Computed values

[r2SCAN] YGaC3 [P6/mmm]: share of sunlight that a flat surface absorbs = 45 %, plasmonic quality −ε1/ε2 at 532 nm = 0.07, reflectance at 532 nm = 49 %, transmittance of daylight through a film 10 nm thick = 28 %, contrast of the reflectance between polarisations at 532 nm = 13 points
[r2SCAN] trigonal Ta3Al5C2 [P-3m1]: share of sunlight that a flat surface absorbs = 27 %, plasmonic quality −ε1/ε2 at 532 nm = 0.56, reflectance at 532 nm = 73 %, transmittance of daylight through a film 10 nm thick = 8 %
[r2SCAN] hexagonal LiZnGa [P6_3/mmc]: share of sunlight that a flat surface absorbs = 27 %, plasmonic quality −ε1/ε2 at 300 nm = 1.86, reflectance at 300 nm = 78 %, transmittance of daylight through a film 10 nm thick = 19 %
[r2SCAN] cubic LiAuGe [F-43m]: share of sunlight that a flat surface absorbs = 20 %, plasmonic quality −ε1/ε2 at 633 nm = 2.63, reflectance at 633 nm = 85 %, transmittance of daylight through a film 10 nm thick = 47 %, contrast of the reflectance between polarisations at 633 nm = 0 points, ratio of the second-greatest to the greatest of the three principal plasma energies = 1
[r2SCAN] CsCl-type ScCu: share of sunlight that a flat surface absorbs = 40 %, plasmonic quality −ε1/ε2 at 555 nm = 0.13, reflectance at 555 nm = 38 %, transmittance of daylight through a film 10 nm thick = 54 %, contrast of the reflectance between polarisations at 555 nm = 0 points, ratio of the second-greatest to the greatest of the three principal plasma energies = 1
[r²SCAN+rVV10] orthorhombic BaZn4As2 [Cmmm]: share of sunlight that a flat surface absorbs = 54 %, plasmonic quality −ε1/ε2 at 1550 nm = 0.79, reflectance at 1550 nm = 59 %, transmittance of daylight through a film 10 nm thick = 29 %, contrast of the reflectance between polarisations at 1550 nm = 52 points, ratio of the second-greatest to the greatest of the three principal plasma energies = 0.89
[r2SCAN] Heusler LuPd2In [Fm-3m]: share of sunlight that a flat surface absorbs = 32 %, plasmonic quality −ε1/ε2 at 633 nm = 1.63, reflectance at 633 nm = 74 %, transmittance of daylight through a film 10 nm thick = 56 %, contrast of the reflectance between polarisations at 633 nm = 0 points, mean ε2 of the transitions between bands from 800 to 2500 nm = 25.2
[r2SCAN] rhombohedral Ba2N [R-3m]: share of sunlight that a flat surface absorbs = 73 %, transmittance of daylight through a film 200 nm thick = 1 %
[r2SCAN] NbW2B4 [Immm]: share of sunlight that a flat surface absorbs = 30 %, plasmonic quality −ε1/ε2 at 633 nm = 0.58, reflectance at 633 nm = 70 %, contrast of the reflectance between polarisations at 633 nm = 4 points, ratio of the second-greatest to the greatest of the three principal plasma energies = 1
[r2SCAN] BaAl2Ge2 [I4/mmm]: share of sunlight that a flat surface absorbs = 58 %, plasmonic quality −ε1/ε2 at 633 nm = 0.00, reflectance at 633 nm = 42 %, transmittance of daylight through a film 10 nm thick = 26 %, contrast of the reflectance between polarisations at 633 nm = 4 points
[r²SCAN+rVV10] orthorhombic Cu4Te4I [Immm]: share of sunlight that a flat surface absorbs = 49 %, plasmonic quality −ε1/ε2 at 633 nm = 0.99, reflectance at 633 nm = 47 %
[r2SCAN] orthorhombic CaPtAl [Pnma]: share of sunlight that a flat surface absorbs = 38 %, plasmonic quality −ε1/ε2 at 633 nm = 0.50, reflectance at 633 nm = 59 %, transmittance of daylight through a film 10 nm thick = 35 %